Calculated properties

HgZnSe2 [Cm], (010) surface, 10.3 Å film / Stillinger-Weber (force field) / γ_surf 0.71 J/m2
orthorhombic AuCu5 (100) [Cmmm], 9.2 Å film / PBEsol / γ_surf 1.72 J/m2